Calculated properties

Compound & System & Method & Remark & 298 K reaction enthalpy [kJ mol⁻¹] \\
\hline
oxidative addition reaction [Ru(tmm)(CO)2] + CH3OH → [RuH(CH3O)(tmm)(CO)2] in the gas phase & tmm: trimethylenemethane & PW6B95-D3(BJ)//ωB97X-D3(BJ) & the same calculation in ωB97M-V missed its lab check on transition metals' reaction enthalpies; a species has a lower, rearranged form & 81.2 \\